First-principles data

MACE-MPA-0 (machine-learned potential) run on In2GaAl3Sb6 (Cm) finished: formation energy = -0.14 eV per atom
RPBE run on TaNbP2 (Imm2, orthorhombic) (remark: doubtful: it includes the strain energy of another functional's geometry) finished: formation energy = -0.93 eV per atom
DFT (r2SCAN) run on Zn2SSe (R3m) (remark: doubtful: it includes the strain energy of another functional's geometry) finished: formation energy = -0.90 eV per atom
rev-vdW-DF2 run on Sn3GeO4 (Cm) finished: formation energy = -1.29 eV per atom